Cu2SiSe3 (Cc), Se(Si) by r2SCAN with HSE06 band edges (remark: further charges may be stable) => unpaired electrons (charge 0) 0.00, unpaired electrons (charge -1) 1, unpaired electrons (charge -2) 0.00